## NbGe (space group Fm-3m)
PET-MAD-S 1.6 (machine-learned potential) results
compression modulus: 124 GPa